{"compound": "gas-phase ion-pair formation e⁻ + MgCp(NEt2) → MgCp⁻ + NEt2⁺ (rearranged) + e⁻", "method": "ωB97M-V//ωB97X-D3(BJ)", "remark": "not checked against measurements", "thermochemical threshold energy at 0 K [eV]": 7.15}
{"compound": "fivefold site on the (100) surface of ScF3", "system": "reaction Sc* + 3 F* + Hacnac(g) → Sc vacancy + ScF2(acnac)(g) + HF(g) (acnac = 4-iminopent-2-en-2-olate) at a top Sc atom (originally bonded to 5 F), surface area of 1.62 nm² per cell", "method": "r²SCAN+rVV10", "remark": "this method missed its lab check on which materials etch; includes a rearrangement of the surface; the vacancy's form may be peculiar to r2SCAN+rVV10", "overall reaction energy per atom removed [eV]": 4.81}
{"compound": "CuAu-type InGaAs2", "system": "defect pair of a vacancy on the In sublattice and a Si substitutional on Ga, In/Ga alternating (001) planes (ordered model, real alloy largely random), q = 0, C1 point symmetry", "method": "r2SCAN meta-GGA", "mean distance from Si to 4 As neighbours (for the defect's Si, 64-site cell, one k-point) [Å]": 2.421, "net spin moment [μB]": 2}
{"compound": "H_i defect in amorphous In-Ti oxide, cation ratio In:Ti = 5:1", "system": "total charge -1, r(H–In)₁ = 1.82 Å, r(H–In)₂ = 1.93 Å, r(H···O) = 2.63 Å to the nearest O", "method": "r2SCAN meta-GGA", "remark": "a learned potential made the glass; this method's wavenumbers just missed their lab check", "highest harmonic wavenumber of H [cm-1]": 1701, "Bader charge of H [e]": -0.44}
{"compound": "4H-SiC", "space_group": "P6_3mc, hexagonal", "system": "V_Si-mediated S_Si diffusion, path: the lowest for long-range travel within one plane, charge +1", "method": "r2SCAN meta-GGA", "remark": "a rival form or path lies close; not checked against measurements", "migration volume (positive if pressure raises the barrier) [Å³]": 7.8}
{"compound": "monolayer GaSe-type InS on a polar monolayer of α-In2Se3-type In2S3", "system": "1×1 on 1×1 cells, the polar layer strained to fit, the polar layer's dipole away from GaSe-type InS, which lies on its sixfold side", "method": "rev-vdW-DF2 with spin-orbit coupling", "remark": "not checked against measurements", "valence band offset (GaSe-type InS's edge minus the polar layer's) [eV]": 0.647, "valence band edge of GaSe-type InS relative to the vacuum below the polar layer [eV]": -5.116, "conduction band offset (GaSe-type InS's edge minus the polar layer's) [eV]": 1.002, "conduction band edge of GaSe-type InS relative to the vacuum below the polar layer [eV]": -3.555}
{"compound": "reaction TaH(NH3)Cp2* → TaH(NH2)Cp2* + H* on N-terminated ε-TaN(10-11)", "method": "RPBE//rev-vdW-DF2", "remark": "an adsorbate's ring lies on the surface, and has nearly left its metal", "activation barrier from the adsorbed reactant [eV]": 0.55}
{"compound": "In-Zn-O in the amorphous phase (In:Zn at. ratio 1:5)", "system": "metal with a share of the trapped electrons at interstitial H (charge -1; with two electrons trapped on metals)", "method": "HSE06 ΔSCF on r²SCAN geometries", "remark": "not checked against measurements; a learned potential made the glass; without the cell's charged background, about 0.2 eV higher per unit of positive charge; most sites may ionize in a larger cell; most sites include a lasting rearrangement of the glass; most sites are probably less stable than at charge +1", "core-level In 3d binding-energy shift (relative to its element's mean in the defect-free film, mean over 14 sites where that is In) [eV]": -0.64, "core-level In 3d binding-energy shift (relative to its element's mean in the defect-free film, lowest of 14 sites where that is In) [eV]": -1.11, "core-level In 3d binding-energy shift (relative to its element's mean in the defect-free film, highest of 14 sites where that is In) [eV]": 0.11, "core-level In 3d binding-energy shift (relative to its element's mean in the defect-free film, mean over the 7 sites where it's bonded to 3 O) [eV]": -0.53, "core-level In 3d binding-energy shift (relative to its element's mean in the defect-free film, mean over the 6 sites where it's bonded to 4 O) [eV]": -0.75}
{"compound": "amorphous GeSe", "system": "one Ar atom", "method": "PBE0-D3(BJ) on r²SCAN+rVV10 geometries", "remark": "not checked against measurements; a learned potential made the glass", "solution energy at the lowest site (from the free gas, negative if bound, median over 5 cells) [eV]": 0.19}
{"compound": "hexagonal La2O3(0001) hydroxylated to 10.0 OH groups/nm²", "system": "surface O atom (bonded to 2 H and 2 La; donating an H bond to F, donating an H bond to O; 0.2 Å above the adsorbate-free surface's top heavy atom) beside intact adsorbed MoF6, 0.83 nm⁻² coverage", "method": "HSE06 ΔSCF on r²SCAN+rVV10 geometries", "remark": "its lab check passed, but had no case like this; one of several forms of this termination; the surface is metastable, as it has a lower form; the substrate's O line converged slowly; a bond of the surface opens; a little less sure, as it converged slowly", "core-level O 1s binding-energy shift (relative to the substrate's own line) [eV]": 4.45}
{"compound": "adsorbed N atom on O-precovered Ru(0001), O precoverage 9.8 × 10¹⁴ cm⁻²", "system": "in-plane cell area 1.02 nm²", "method": "optB88-vdW//rev-vdW-DF2", "remark": "the same calculation in rev-vdW-DF2 missed its lab check on clean surfaces", "formation energy (against NH3(g) and H2(g)) [eV]": 0.94, "change in adsorption energy from the clean surface (positive if weaker) [eV]": 1.31}
{"compound": "alpha-GaN", "system": "defect pair of a Mn substitutional on Ga and a Be substitutional on Ga, most stable geometry for each charge state", "method": "HSE06 hybrid DFT", "remark": "it may have changed its form; not checked against measurements", "change in formation energy at -2% biaxial strain in the (001) plane (charge 0) [meV]": -426}